Within r2SCAN+U+rVV10, triclinic TiInPbBr6 (P1) is found to have a Ti spin moment magnitude (with SOC) of 0.87 μ_B and a net spin magnetic moment including spin–orbit interaction of 1.00 μB per formula unit.

AgPtSbO6 (P-31c) was studied in r2SCAN, where its Ag spin moment magnitude (with SOC) equals 0.43 μ_B.

Na2PuCl5 (Cmcm) was studied in r2SCAN+U, where its Pu spin moment magnitude (with SOC) equals 4.53 μ_B and its net spin magnetic moment including spin–orbit interaction equals 4.85 μB per formula unit.

tetragonal CuCo2Ta (I4/mmm) was studied in r2SCAN, where its Co spin moment magnitude (with SOC) equals 1.36 μ_B.

Within r2SCAN+rVV10, Li2CeThTe4 (P2/m) is found to have a Ce spin moment magnitude (with SOC) of 1.11 μ_B.

Cr2RhIr (Pmm2) was studied in r2SCAN, where its Cr spin moment magnitude (with SOC) equals 2.55 μ_B.

Within r2SCAN+U, monoclinic CoLi2Na2TeO6 (C2) is found to have a Co spin moment magnitude (with SOC) of 2.60 μ_B.

Within r2SCAN, Li2AgPtF8 (Cmmm) is found to have an Ag spin moment magnitude (with SOC) of 0.51 μ_B.